DFT results

When the Zr5Pb3Se (11-22) surface in P63/mcm (terminated by Pb over 2 Zr) is calculated with r²SCAN, the surface formation energy is 1.2 J/m^2.
When the rock salt SrTe (210) surface (terminated by half a plane of SrTe over SrTe) is calculated with r2SCAN+rVV10, the surface formation energy is 0.7 J/m^2.
We ran r2SCAN+rVV10 on the (110) surface of CdZnSe2 in I-42d (ending in Se over CdZn) and found that its surface formation energy is 0.5 J/m^2.
Experimentally, NaBr (Fm-3m) has a surface energy of 0.178 J/m² ((001) face, extrapolated to 0 K, cleavage or contact angle). We ran r2SCAN+rVV10 on the (110) surface of rock-salt NaBr in Fm-3m (ending in half a plane of NaBr over NaBr) and found that its surface formation energy is 0.3 J/m^2.
When the Ni2Ge (0001) surface in P63/mmc (terminated by half a plane of Ni over NiGe) is calculated with r²SCAN, the surface formation energy is 1.5 J/m^2.
When CaO (Fm-3m) is measured, the mean surface energy is 1.31 J/m² (296 K, total surface energy, heat of solution). When the (110) surface of rock-salt CaO in Fm-3m (ending in half a plane of CaO over CaO) is calculated with r²SCAN, the surface formation energy is 1.3 J/m^2.
We ran r²SCAN on the ZnBe3O4 (102) surface in I-42m (terminated by O over ZnBe3O2) and found that its surface formation energy is 1.3 J/m^2.
When the LaPd2In (10-10) surface in P63/mmc (terminated by half a plane of In over LaPd2) is calculated with r²SCAN, the surface formation energy is 1.2 J/m^2.
We ran r²SCAN on the LaNi (001) surface in Cmcm (terminated by LaNi over LaNi) and found that its surface formation energy is 1.0 J/m^2.
We ran r²SCAN on the YCuSb2 (001) surface in P4/nmm (terminated by half a plane of Sb over Y) and found that its surface formation energy is 0.7 J/m^2.
We ran r2SCAN+rVV10 on the Bi4GeS7 (010) surface in Cm (terminated by Bi4GeS7 over Bi4GeS7) and found that its surface formation energy is 0.5 J/m^2.
When the Sr3Ag2 (0001) surface in R-3 (terminated by half a plane of Sr over 3 Sr) is calculated with r²SCAN, the surface formation energy is 0.5 J/m^2.
When the (310) surface of Nb5Se4 in I4/m (ending in Se over Nb, Se and Nb) is calculated with r²SCAN, the surface formation energy is 0.7 J/m^2.
We ran r2SCAN+rVV10 on the (100) surface of HfSe2S in P21/m (ending in Se over S) and found that its surface formation energy is 0.3 J/m^2.
When the (0001) facet of mazorite (Ba3(PO4)2) (terminated by Ba over 3 O) is calculated with r²SCAN, the surface formation energy is 0.4 J/m^2.
We ran r2SCAN+U on the MnGeO3 (001) surface in C2/c (terminated by O over O and O) and found that its surface formation energy is 1.2 J/m^2.